r²SCAN predicts that a (001) film of AlPd2 (about 15 Å thick, with Au for the outermost Pd) has a WF of 4.8 eV.
mBEEF predicts that CrTa5 (110) (C2/m, No. 12) (9.1 Å film) has a WF of 3.7 eV.